Task: estimate the DFT (PBEsol) result for the (010) surface plane of LaTaN$_{2}$O [No. 11] (t$_{film}$ = 5.8 Å).
Answer: ionization potential 4.23 eV

Task: estimate the BEEF-vdW result for the (010) surface plane of NiWO$_{4}$ [No. 14] (t$_{film}$ = 4.7 Å).
Answer: ionization potential 7.73 eV

Q: What does r2SCAN meta-GGA give for the (11-20) surface plane of ordered In$_{0.25}$Al$_{0.75}$P$_{0.25}$As$_{0.75}$ [No. 156] (t$_{film}$ = 6.1 Å)?
A: The ionization potential is 5.65 eV.

Q: What does r2SCAN meta-GGA give for the (110) surface plane of MgCuP [No. 216] (t$_{film}$ = 8.2 Å)?
A: The ionization potential is 3.38 eV.

Task: estimate the DFT-LDA result for the (001) surface of K2SCl6 [C2/m] (11.1 Å film).
Answer: ionization potential 6.66 eV

Q: What does r2SCAN meta-GGA give for the (001) surface of KSmF4 [Pnma] (15.3 Å film)?
A: The ionization potential is 5.29 eV.

Task: estimate the HSE06 hybrid DFT result for a two-dimensional crystal of Pb$_{5}$S$_{2}$I$_{6}$ [No. 12] (1 monolayer).
Answer: ionization potential 6.40 eV

Task: estimate the BEEF-vdW result for the (010) surface of BaCaC2O6 [P21/m] (7.8 Å film).
Answer: ionization potential 5.83 eV

Task: estimate the r2SCAN+D3(BJ)-ATM result for the (001) surface plane of KAt [No. 225] (t$_{film}$ = 14.4 Å).
Answer: ionization potential 5.68 eV

Task: estimate the r2SCAN+rVV10 result for the (010) surface plane of Rb$_{2}$CaZn$_{2}$Se$_{4}$ [No. 12] (t$_{film}$ = 8.2 Å).
Answer: ionization potential 4.15 eV

Task: estimate the HSE06 hybrid DFT result for a neutral vacancy on the Te sublattice (VTe) (site 2 of 2) in a sheet of ordered InTe$_{0.25}$Se$_{0.375}$S$_{0.375}$ (32 atoms per supercell) (remark: doubtful).
Answer: ionization potential 5.78 eV

Task: estimate the r2SCAN meta-GGA result for the (100) surface plane of ordered In$_{0.25}$Ga$_{0.25}$Al$_{0.5}$P [No. 121] (t$_{film}$ = 13.9 Å).
Answer: ionization potential 5.59 eV

Q: What does EV93 give for a two-dimensional crystal of TiCl$_{2}$ [No. 12] (thickness of 2 layers)?
A: The ionization potential is 4.28 eV.

Task: estimate the r2SCAN meta-GGA result for the (110) surface plane of Rb$_{3}$CoH$_{6}$ [No. 225] (t$_{film}$ = 8.9 Å).
Answer: ionization potential 2.79 eV

Q: What does HSE06+D3 give for a two-dimensional crystal of ordered SnS$_{0.5}$Se$_{1.5}$ [No. 166] (thickness of 2 layers)?
A: The ionization potential is 6.67 eV.

Q: What does r2SCAN+rVV10 give for the (010) surface plane of Ca$_{2}$CrNbO$_{6}$ [No. 14] (t$_{film}$ = 5.5 Å) (remark: not the ground state)?
A: The ionization potential is 4.15 eV.

Task: estimate the HSE06 hybrid DFT result for the (010) surface plane of YbBr$_{2}$ [No. 58] (t$_{film}$ = 10.1 Å) (remark: 4f levels left out).
Answer: ionization potential 8.23 eV

Q: What does HSE06 hybrid DFT give for the (11-20) surface plane of CsPbTlBr$_{6}$ [No. 149] (t$_{film}$ = 7.5 Å)?
A: The ionization potential is 7.34 eV.

Q: What does N12 give for the (11-20) surface of Si3C [P-6m2] (8.5 Å film)?
A: The ionization potential is 4.59 eV.

Task: estimate the HISS+SOC result for the (11-20) surface plane of PbVAsO$_{6}$ [No. 149] (t$_{film}$ = 5.0 Å).
Answer: ionization potential 9.14 eV

Task: estimate the r2SCAN meta-GGA result for the (11-20) surface of CsMnVCl6 [P312] (6.3 Å film).
Answer: ionization potential 6.30 eV

Task: estimate the HSE06 hybrid DFT result for the (100) surface of LaTiO3 [C2/m] (13.1 Å film).
Answer: ionization potential 1.69 eV

Q: What does DFT-LDA give for the (100) surface plane of BaAs$_{3}$ [No. 14] (t$_{film}$ = 12.9 Å)?
A: The ionization potential is 3.62 eV.

Q: What does r2SCAN meta-GGA give for the (010) surface of Sc3InGaN5 [Imm2] (4.5 Å film)?
A: The ionization potential is 4.16 eV.

Q: What does DFT-LDA give for the (100) surface plane of stannite Ag$_{2}$CdGeSe$_{4}$ (t$_{film}$ = 11.7 Å)?
A: The ionization potential is 5.93 eV.

Task: estimate the HSE06 hybrid DFT result for the (110) surface plane of TiVO$_{4}$ [No. 20] (t$_{film}$ = 9.2 Å) (remark: doubtful: the cells may differ in a second way, such as a distortion that only some of them made, so their differences needn't come from the stated change).
Answer: ionization potential 5.99 eV

Task: estimate the HSEsol result for the (100) surface plane of GeSi$_{5}$ [No. 31] (hydrogen-terminated film, 7.7 Å thick).
Answer: ionization potential 5.08 eV

Q: What does HISS give for the (100) surface plane of BeZn$_{3}$Te$_{4}$ [No. 121] (t$_{film}$ = 6.0 Å)?
A: The ionization potential is 5.96 eV.

Task: estimate the DFT (PBEsol) result for the (11-20) surface plane of CuAlSe$_{2}$ [No. 160] (t$_{film}$ = 9.9 Å).
Answer: ionization potential 4.99 eV

Task: estimate the DFT-LDA result for a two-dimensional crystal of P [No. 164] (thickness of 3 layers).
Answer: ionization potential 5.23 eV

Task: estimate the DFT-LDA result for a sheet of Pd2Se3 [Cmcm] (2 layers).
Answer: ionization potential 4.88 eV

Q: What does r2SCAN meta-GGA give for the (010) surface plane of KAsF$_{6}$ [No. 12] (t$_{film}$ = 3.8 Å)?
A: The ionization potential is 9.90 eV.